First-principles data

[r2SCAN meta-GGA] As1 Se1 U1 [P4/nmm]: number of electrons in occupied 6d states per U atom = 2.3, number of electrons in occupied 5f states per U atom = 3.0, DOS-weighted average of E − E_F over occupied U 5f states = -0.57 eV, number of electrons in occupied 4s states per As atom = 1.6, DOS-weighted average of E − E_F over occupied As 4s states = -10.77 eV, number of electrons in occupied 4p states per As atom = 3.3
[r2SCAN meta-GGA] V3CrFe2 [Cmmm]: number of electrons in occupied 3d states per V atom = 3.9, DOS-weighted average of E − E_F over occupied V 3d states = -2.19 eV, number of electrons in occupied 3d states per Cr atom = 5.2, DOS-weighted average of E − E_F over occupied Cr 3d states = -2.06 eV, number of electrons in occupied 3d states per Fe atom = 6.7, DOS-weighted average of E − E_F over occupied Fe 3d states = -3.06 eV
[r²SCAN+rVV10] F16 Ge1 Sn6 [C2/c]: number of electrons in occupied 5s states per Sn atom = 1.7, Sn 5s-band center vs. VBM (occupied states) = -3.04 eV, number of electrons in occupied 5p states per Sn atom = 0.8, Sn 5p-band center vs. VBM (occupied states) = -3.48 eV, number of electrons in occupied 4s states per Ge atom = 0.5, Ge 4s-band center vs. VBM (occupied states) = -9.16 eV
[r²SCAN+rVV10] thallium chloride (TlCl2) [I41/a]: number of electrons in occupied 6s states per Tl atom = 1.5, Tl 6s-band center vs. VBM (occupied states) = -3.61 eV, number of electrons in occupied 6p states per Tl atom = 1.0, number of electrons in occupied 3p states per Cl atom = 5.4, Cl 3p-band center vs. VBM (occupied states) = -1.65 eV
[r2SCAN meta-GGA] Ba2 Ge3 Si1 [Fmmm]: number of electrons in occupied 3p states per Si atom = 3.1, DOS-weighted average of E − E_F over occupied Si 3p states = -3.32 eV
[r²SCAN+rVV10] strontium lanthanum indium selenide (Sr2LaInSe5) [Cmc21]: number of electrons in occupied 4p states per Se atom = 4.9, Se 4p-band center vs. VBM (occupied states) = -1.51 eV
[r2SCAN meta-GGA] ScPd2Bi [Fm-3m]: number of electrons in occupied 3d states per Sc atom = 1.7, DOS-weighted average of E − E_F over occupied Sc 3d states = -2.64 eV, number of electrons in occupied 4d states per Pd atom = 9.4, DOS-weighted average of E − E_F over occupied Pd 4d states = -3.37 eV, number of electrons in occupied 6s states per Bi atom = 1.7, DOS-weighted average of E − E_F over occupied Bi 6s states = -11.63 eV
[r2SCAN meta-GGA] yttrium cobalt ruthenium silicide (YCoRuSi2) [I-4m2]: number of electrons in occupied 3p states per Si atom = 2.9, DOS-weighted average of E − E_F over occupied Si 3p states = -3.64 eV
[r2SCAN meta-GGA] lanthanum silver oxide (La2AgO4) [I4/mmm]: number of electrons in occupied 4d states per Ag atom = 9.3, DOS-weighted average of E − E_F over occupied Ag 4d states = -4.31 eV, number of electrons in occupied 5d states per La atom = 1.2, DOS-weighted average of E − E_F over occupied La 5d states = -2.87 eV, number of electrons in occupied 4f states per La atom = 0.2, DOS-weighted average of E − E_F over occupied La 4f states = -1.96 eV
[r²SCAN+rVV10] K3Ce3HgSe8 [C2/m]: number of electrons in occupied 3p states per K atom = 6.0, DOS-weighted average of E − E_F over occupied K 3p states = -13.79 eV, number of electrons in occupied 5d states per Ce atom = 2.0, number of electrons in occupied 4f states per Ce atom = 1.1, DOS-weighted average of E − E_F over occupied Ce 4f states = -0.86 eV, number of electrons in occupied 5d states per Hg atom = 9.9
[r2SCAN meta-GGA] Sr3Pd2Au [Cmmm]: number of electrons in occupied 4d states per Pd atom = 9.7, DOS-weighted average of E − E_F over occupied Pd 4d states = -2.57 eV, number of electrons in occupied 5d states per Au atom = 9.9, DOS-weighted average of E − E_F over occupied Au 5d states = -4.73 eV
[r²SCAN+rVV10] cesium protactinium uranium selenide (Cs3PaU2Se6) [C2/m]: number of electrons in occupied 5p states per Cs atom = 6.0, DOS-weighted average of E − E_F over occupied Cs 5p states = -10.45 eV, number of electrons in occupied 6d states per Pa atom = 2.4, number of electrons in occupied 5f states per Pa atom = 1.8, DOS-weighted average of E − E_F over occupied Pa 5f states = -1.18 eV, number of electrons in occupied 6d states per U atom = 2.1
[r²SCAN+rVV10] barium gold tin selenide (BaAu2SnSe4) [C2221]: number of electrons in occupied 5p states per Ba atom = 6.0, Ba 5p-band center vs. VBM (occupied states) = -13.21 eV, number of electrons in occupied 5d states per Au atom = 9.6, Au 5d-band center vs. VBM (occupied states) = -3.46 eV, number of electrons in occupied 5s states per Sn atom = 1.3, Sn 5s-band center vs. VBM (occupied states) = -8.30 eV
[r2SCAN meta-GGA] actinium silver scandium oxide (AcAg3Sc4O12) [Im-3]: number of electrons in occupied 5f states per Ac atom = 0.4, Ac 5f-band center vs. VBM (occupied states) = -2.00 eV, number of electrons in occupied 2p states per O atom = 4.9, O 2p-band center vs. VBM (occupied states) = -1.94 eV
[r2SCAN meta-GGA] Mg-In-Bi compound Mg9InBi2 [P4/mmm]: number of electrons in occupied 6p states per Bi atom = 4.7, DOS-weighted average of E − E_F over occupied Bi 6p states = -3.33 eV
[r2SCAN meta-GGA] BiMgTeO6 [P-31c]: number of electrons in occupied 5p states per Te atom = 1.2, DOS-weighted average of E − E_F over occupied Te 5p states = -5.84 eV, number of electrons in occupied 2p states per O atom = 5.1, DOS-weighted average of E − E_F over occupied O 2p states = -3.04 eV
[r²SCAN+rVV10] BaPrCuTe3 [Cmcm]: number of electrons in occupied 5p states per Ba atom = 6.0, Ba 5p-band center vs. VBM (occupied states) = -13.57 eV, number of electrons in occupied 5d states per Pr atom = 2.0, number of electrons in occupied 3d states per Cu atom = 9.8, Cu 3d-band center vs. VBM (occupied states) = -2.02 eV, number of electrons in occupied 5s states per Te atom = 1.8
[r2SCAN meta-GGA] thallium zinc indium fluoride (TlZnInF6) [Imma]: number of electrons in occupied 6s states per Tl atom = 1.9, Tl 6s-band center vs. VBM (occupied states) = -2.43 eV, number of electrons in occupied 6p states per Tl atom = 0.3, Tl 6p-band center vs. VBM (occupied states) = -2.70 eV, number of electrons in occupied 3d states per Zn atom = 10, Zn 3d-band center vs. VBM (occupied states) = -2.99 eV
[r2SCAN meta-GGA] Ac1 Ge1 N5 Th2 [I4/mcm]: number of electrons in occupied 2p states per N atom = 4.0, N 2p-band center vs. VBM (occupied states) = -2.15 eV
[r2SCAN meta-GGA] La-Sc-Al compound La3ScAl8 [P3m1]: number of electrons in occupied 3p states per Al atom = 2.1, DOS-weighted average of E − E_F over occupied Al 3p states = -2.88 eV
[r²SCAN+rVV10] Rb2PbMgCl6 [Fm-3m]: number of electrons in occupied 4p states per Rb atom = 6.0, Rb 4p-band center vs. VBM (occupied states) = -9.44 eV, number of electrons in occupied 6s states per Pb atom = 2.0, Pb 6s-band center vs. VBM (occupied states) = -5.54 eV, number of electrons in occupied 6p states per Pb atom = 1.3, number of electrons in occupied 3p states per Cl atom = 5.7
[r²SCAN+rVV10] C2H6N8O3Pb [P21/c]: number of electrons in occupied 6s states per Pb atom = 1.9, Pb 6s-band center vs. VBM (occupied states) = -4.78 eV, number of electrons in occupied 6p states per Pb atom = 1.0, Pb 6p-band center vs. VBM (occupied states) = -3.10 eV, number of electrons in occupied 2p states per C atom = 2.4, C 2p-band center vs. VBM (occupied states) = -6.01 eV
[r2SCAN meta-GGA] palladium zinc antimonide (Pd6Zn5Sb) [Cmmm]: number of electrons in occupied 4d states per Pd atom = 9.5, DOS-weighted average of E − E_F over occupied Pd 4d states = -3.41 eV, number of electrons in occupied 3d states per Zn atom = 10, DOS-weighted average of E − E_F over occupied Zn 3d states = -7.62 eV, number of electrons in occupied 5s states per Sb atom = 1.6, DOS-weighted average of E − E_F over occupied Sb 5s states = -10.29 eV
[r2SCAN meta-GGA] hafnium zirconium aluminum nitride (Hf2Zr4Al3N3) [C2/c]: number of electrons in occupied 5d states per Hf atom = 2.7, DOS-weighted average of E − E_F over occupied Hf 5d states = -2.93 eV, number of electrons in occupied 4d states per Zr atom = 2.8, DOS-weighted average of E − E_F over occupied Zr 4d states = -2.68 eV, number of electrons in occupied 3p states per Al atom = 2.2, DOS-weighted average of E − E_F over occupied Al 3p states = -2.54 eV
[r²SCAN+rVV10] cadmium palladium bromide (CdPdBr5) [C2/c]: number of electrons in occupied 4d states per Cd atom = 10, DOS-weighted average of E − E_F over occupied Cd 4d states = -8.00 eV, number of electrons in occupied 4d states per Pd atom = 8.7, DOS-weighted average of E − E_F over occupied Pd 4d states = -3.25 eV, number of electrons in occupied 4p states per Br atom = 5.4, DOS-weighted average of E − E_F over occupied Br 4p states = -2.43 eV
[r²SCAN+rVV10] barium tin sulfide (BaSn3S4) [Pm]: number of electrons in occupied 5p states per Ba atom = 6.0, Ba 5p-band center vs. VBM (occupied states) = -12.92 eV, number of electrons in occupied 5s states per Sn atom = 1.7, Sn 5s-band center vs. VBM (occupied states) = -5.95 eV, number of electrons in occupied 5p states per Sn atom = 1.9, number of electrons in occupied 3p states per S atom = 4.8
[r2SCAN meta-GGA] Ni-Pd-Pt-Cu compound NiPdPtCu [P4mm]: number of electrons in occupied 3d states per Cu atom = 9.7, DOS-weighted average of E − E_F over occupied Cu 3d states = -2.37 eV
[r2SCAN meta-GGA] BaGa12O19 [P63mc]: number of electrons in occupied 5p states per Ba atom = 5.9, Ba 5p-band center vs. VBM (occupied states) = -9.68 eV, number of electrons in occupied 4s states per Ga atom = 0.5, Ga 4s-band center vs. VBM (occupied states) = -5.72 eV, number of electrons in occupied 4p states per Ga atom = 0.7, Ga 4p-band center vs. VBM (occupied states) = -3.59 eV
[r2SCAN meta-GGA] Sr-Sc-Ga compound SrSc2Ga4 [Immm]: number of electrons in occupied 3d states per Sc atom = 1.6, DOS-weighted average of E − E_F over occupied Sc 3d states = -1.25 eV, number of electrons in occupied 4s states per Ga atom = 1.2, DOS-weighted average of E − E_F over occupied Ga 4s states = -6.33 eV, number of electrons in occupied 4p states per Ga atom = 2.6, DOS-weighted average of E − E_F over occupied Ga 4p states = -2.02 eV
[r²SCAN+rVV10] chromium vanadium selenide (CrVSe5) [P21/m]: number of electrons in occupied 3d states per Cr atom = 4.8, DOS-weighted average of E − E_F over occupied Cr 3d states = -1.99 eV, number of electrons in occupied 3d states per V atom = 3.8, DOS-weighted average of E − E_F over occupied V 3d states = -2.09 eV, number of electrons in occupied 4p states per Se atom = 4.3, DOS-weighted average of E − E_F over occupied Se 4p states = -3.18 eV
[r²SCAN+rVV10] C2H12O4S [P21/c]: number of electrons in occupied 2p states per C atom = 3.4, C 2p-band center vs. VBM (occupied states) = -4.82 eV, number of electrons in occupied 1s states per H atom = 0.5, H 1s-band center vs. VBM (occupied states) = -5.74 eV, number of electrons in occupied 2p states per O atom = 5.0, O 2p-band center vs. VBM (occupied states) = -3.50 eV
[r2SCAN meta-GGA] Rh-Ir-Sn compound RhIr2Sn4 [C2/m]: number of electrons in occupied 5p states per Sn atom = 2.4, DOS-weighted average of E − E_F over occupied Sn 5p states = -3.26 eV